Within revTPSS, TiSnSi2O8 [Pmmm, no. 47] (remark: doubtful: the cell and its end members may not have kept one structure) is found to have an energy of mixing from TiSiO4 and SnSiO4 in the Pmmm structure of 15.06 meV/atom.